1. cubic cadmium telluride(110) surface in F-43m, cubic, 4.5 Å thick: LDA specific surface energy 0.31 J m-2
2. manganese phosphide (MnP) in Pnma, orthorhombic, (100) face, 5.1 Å thick: PBEsol specific surface energy 2.83 J m-2
3. CaAl2Si2-type BaCd2As2 in P-3m1, (10-11) surface, 6.9 Å film: PBEsol specific surface energy 0.71 J m-2
4. rocksalt hafnium carbide(001) surface in Fm-3m, cubic, 13.9 Å thick: PBEsol specific surface energy 1.96 J m-2 [lab value: HfC (phase not stated): mean surface energy 1.825 J/m² (1773 K, multiphase equilibrium)]
5. Al2In3AsSb4(11-20) surface in R3m, rhombohedral, 8.9 Å thick: PBEsol specific surface energy 0.44 J m-2
6. ordered W0.5Mo0.5(001) surface in Pmmm, orthorhombic, 4.4 Å thick: PBEsol specific surface energy 3.19 J m-2
7. In2AsSb in R3m, (11-20) surface, 11.2 Å film: PET-OMat-S (machine-learned potential) specific surface energy 0.36 J m-2
8. Ru2CrLi(110) surface in Fm-3m, cubic, 6.2 Å thick: LDA (remark: doubtful: it includes the strain energy of another functional's geometry) specific surface energy 2.54 J m-2
9. NbTaHfC3(110) surface in I4mm, tetragonal, 9.0 Å thick: PET-OMat-S (machine-learned potential) specific surface energy 1.28 J m-2
10. molybdenum tetraboride (MoB4) in Immm, orthorhombic, (110) face, 10.1 Å thick: PBEsol specific surface energy 2.29 J m-2
11. ordered ZnS0.8Te0.2(100) surface in I-4m2, tetragonal, 5.9 Å thick: PBE (remark: doubtful: it includes the strain energy of another functional's geometry) specific surface energy 0.37 J m-2
12. MnP-type palladium monosilicide(100) surface in Pnma, orthorhombic, 5.5 Å thick: SevenNet-0 (machine-learned potential) specific surface energy 1.00 J m-2
13. NiCoGe2(010) surface in Pmn2_1, orthorhombic, 10.7 Å thick: RPBE (remark: doubtful: it includes the strain energy of another functional's geometry) specific surface energy 1.84 J m-2
14. Ta2Ga3 in P4/m, (100) surface, 22.4 Å film: PET-MAD-S 1.6 (machine-learned potential) specific surface energy 1.69 J m-2
15. Hf4AgCu in C2/m, (100) surface, 22.7 Å film: LDA (remark: doubtful: it includes the strain energy of another functional's geometry) specific surface energy 3.16 J m-2
16. rocksalt zinc oxide(001) surface in Fm-3m, cubic, 8.5 Å thick: PBE specific surface energy 0.60 J m-2
17. TiTa2C3(001) surface in Immm, orthorhombic, 9.4 Å thick: PBE specific surface energy 3.66 J m-2
18. β-copper(I) chloride(11-20) surface, 5.7 Å thick: PBE+D3(BJ) (remark: doubtful: it includes the strain energy of another functional's geometry) specific surface energy 0.14 J m-2
19. beta-sodium disulfide(11-20) surface, 11.1 Å thick: PW91 (remark: doubtful: it includes the strain energy of another functional's geometry) specific surface energy 0.40 J m-2
20. lithium hexafluorohafnate (Li2HfF6) in P-31m, trigonal, (11-20) face, 10.1 Å thick: PBE specific surface energy 0.84 J m-2
21. beta-germanium nitride(0001) surface, 6.2 Å thick: LDA (remark: doubtful: it includes the strain energy of another functional's geometry) specific surface energy 2.23 J m-2
22. β-tin nitride(0001) surface, 8.6 Å thick: PBE+D3(BJ) (remark: doubtful: it includes the strain energy of another functional's geometry) specific surface energy 1.80 J m-2
23. PdNi5Al6 in C2/m, (001) surface, 18.4 Å film: MACE-MPA-0 (machine-learned potential) specific surface energy 1.53 J m-2
24. CoF3 in R-3c, (10-10) surface, 4.4 Å film: PBE+U (remark: not the ground state; doubtful: it includes the strain energy of another functional's geometry) specific surface energy 0.05 J m-2
25. B1 lead(II) sulfide(110) surface, 6.3 Å thick: PBE (remark: doubtful: it includes the strain energy of another functional's geometry) specific surface energy 0.63 J m-2
26. rhombohedral antimony(0001) surface, 7.4 Å thick: LDA (remark: doubtful: it includes the strain energy of another functional's geometry) specific surface energy 0.35 J m-2
27. beta-AlGaO3(001) surface, 22.2 Å thick: PBEsol specific surface energy 1.32 J m-2
28. Sn2CGe in Pmn21, (100) surface, 7.8 Å film: LDA (remark: doubtful: it includes the strain energy of another functional's geometry) specific surface energy 0.99 J m-2
29. rutile VO2 in P42/mnm, (001) surface, 4.2 Å film: r²SCAN specific surface energy 1.79 J m-2
30. MoLiC2(11-20) surface in R-3m, rhombohedral, 9.2 Å thick: PET-OMAD-S (machine-learned potential) specific surface energy 1.35 J m-2
31. WZrGe2Si2(010) surface in Amm2, orthorhombic, 4.8 Å thick: r2SCAN+D3(BJ) (remark: doubtful: it includes the strain energy of another functional's geometry) specific surface energy 1.64 J m-2
32. NaAlSi in P4/nmm, (100) surface, 6.1 Å film: AM05 (remark: doubtful: it includes the strain energy of another functional's geometry) specific surface energy 0.77 J m-2